Computed values

We ran ωB97M-V//ωB97X-D3(BJ) on the gas-phase dissociative electron attachment e⁻ + Al(EtCp)Me2 → Al(EtCp)Me + CH3⁻ (remark: not checked against measurements) and found that its minimum energy thermochemically required for the reaction at 0 K is 3.35 eV.
When the gas-phase dissociative electron attachment e⁻ + SiCpF2 → SiCpF + F⁻ is calculated with PBE0-D3(BJ)//ωB97X-D3(BJ) (remark: not checked against measurements), the minimum energy thermochemically required for the reaction at 0 K is 1.03 eV.
When the gas-phase dissociative ionization e⁻ + BCl(NMe3) → BCl⁺ + NMe3 + 2 e⁻ is calculated with B2GP-PLYP-D3(BJ)//ωB97X-D3(BJ) (remark: not checked against measurements), the minimum energy thermochemically required for the reaction at 0 K is 10.29 eV.
When the gas-phase ion-pair formation e⁻ + InMe(NCO) → In(NCO)⁻ + CH3⁺ + e⁻ is calculated with ωB97M-V//ωB97X-D3(BJ) (remark: not checked against measurements), the minimum energy thermochemically required for the reaction at 0 K is 9.78 eV.